First-principles data

crystal, symmetry, case, theory, volume [Å³ per atom]
stannite SnZnAg2S4, -, -, r2SCAN meta-GGA, 22.9
Sr0.5Y0.5PtSn, Pnma, random alloy, r2SCAN meta-GGA, 23.1
SnAg2TeS2, Imm2, -, r²SCAN+rVV10, 26.7
CrSbS4, C2/m, -, r²SCAN+rVV10, 21.1